Simulation summary

excess Li atom in non-crystalline Si₄O₅N₂, in charge state +1, mean value across supercells
functional: PBEsol on r2SCAN geometries
remark: not checked against measurements; a learned potential made the glass
barrier to diffuse 10 Å from its lowest-energy site: 0.67 eV